Calculated properties

formula & system & theory & remark & result \\
\hline
(111) surface of silicon with one H atop every top-layer Si atom & etch step Cl2(g) → Cl (on a further Si) + Cl (on its neighbour Si), with the surface's Si-Si and Si-Si parted, and Si-H formed (the first reaction of Cl2 near the Si-Si back bond of (*Si)3SiH), periodic surface cell, 1.15 nm² in area & r²SCAN+rVV10 & not checked against measurements & binding energy of the reactant on the surface before reaction (negative if bound) -0.23 eV; energy of the product relative to the separated reactants -1.04 eV \\
α-cristobalite SiO₂(101) at a hydroxyl coverage of 4.9 nm⁻² (one OH per silanol Si) & reaction Si-O-H* + Zr(NMe2)4 → Si-O-Zr(NMe2)3* + HNMe2 (next cycle's ligand exchange; following O-H* + SiCl4 → O-SiCl3* + HCl and then O-SiCl3* + H2O → O-SiCl2(OH)* + HCl and then O-SiCl2(OH)* + H2O → O-SiCl(OH)2* + HCl and then O-SiCl(OH)2* + H2O → O-Si(OH)3* + HCl; the grafted Si is bonded to one O of the surface), simulation box cross-sectional area: 1.63 nm2 & RPBE//r²SCAN+rVV10 & not checked against measurements & reactant Ead (negative for exothermic adsorption) 0.12 eV; net energy change from isolated reactants to isolated products -0.86 eV; overall reaction energy at the most favourable site found (isolated reactants → isolated products) -0.88 eV; pre-desorption reaction energy E_rxn (vs. separated reactants) -0.79 eV; volatile by-product desorption energy -0.07 eV \\
Ge(100)-(2×1), with one Br on each dimer atom & etch step (*Ge)2(*GeBr)GeBr + Br2(g) → (*Ge)(*GeBr)GeBr2 + *GeBr (Br2 breaking the Ge-Ge back bond), 1.28 nm² cell & HSE06-D3(BJ)//r²SCAN+rVV10 & not checked against measurements & initial-state adsorption energy Ead (negative for binding) -0.27 eV; energy change on forming the product from the separated reactants -0.54 eV \\
Si0.5Ge0.5(100), with OH on each dimer's Si and H on its Ge, on alternate sides of the row & reaction O-H* + InMe3 → O-InMe2* + CH4 (first ligand exchange), 1.22 nm² cell & rev-vdW-DF2//r²SCAN+rVV10 & not checked against measurements; one random arrangement of the alloy & pre-reaction adsorption energy, negative when bound -0.87 eV; E(separated products) − E(separated reactants) -1.52 eV; pre-desorption reaction energy, from separated reactants to adsorbed products -1.55 eV; energy of desorption of the gaseous product 0.03 eV \\